When Ti₃Al₂O [P4₁32, cubic] is calculated with r2SCAN, the G-modulus is 112 GPa, the E is 271 GPa, the Poisson ratio is 0.21, the density ρ is 4.35 g/cc, the inverse volume compressibility is 158 GPa and the universal anisotropic index is 0.00.